Simulation summary

r2SCAN meta-GGA run on Mg2 O4 Pd1 (No. 74), neutral Mg vacancy (4-fold site), 56-atom cell, from the pure elements finished: defect formation energy = 8.57 eV
r2SCAN+rVV10 run on In5 Mg1 Ni6 (No. 12), (100)-oriented surface, 13.1 Å film (remark: doubtful: it includes the strain energy of another functional's geometry) finished: surface energy = 1.36 J/m2